| Formula | Space group | Case | Theory | Mean density of states in a window of roughly ±0.2 eV centred on EF [states/eV per atom] |
|---|---|---|---|---|
| HfZrSi2 | P21/m, #11 | (100) face, thickness t = 15.9 Å | vdW-DF | 0.442 |